r²SCAN+D3(BJ)-ATM run on Ta3C2 in R-3m, Zr substituting for Ta (6-fold site), 1 in 21 finished: density of states N(E) averaged over approximately E_F ± 0.4 eV = 0.298 states/eV per atom